RPBE run on Mg5PbPd5Rh in I-4m2, No. 119, (116)-oriented surface finished: ΔE_H (RPBE) = -0.53 eV
RPBE run on AgCd4Li3Rh4Sn4 in P-43m, No. 215, (110)-oriented surface finished: ΔE_H (RPBE) = -0.19 eV
RPBE run on Cu6Sn5Y3 in Immm, No. 71, (011)-oriented surface finished: ΔE_H (RPBE) = -0.37 eV, CO adsorption energy (RPBE) = -0.77 eV, DFT-RPBE adsorption energy of atomic hydrogen minus that of CO = 0.40 eV
RPBE run on NiTe4Ti2 in C2/m, No. 12, (001)-oriented surface, slab: large finished: ΔE_H (RPBE) = 0.75 eV, CO adsorption energy (RPBE) = -0.24 eV, DFT-RPBE adsorption energy of atomic hydrogen minus that of CO = 0.98 eV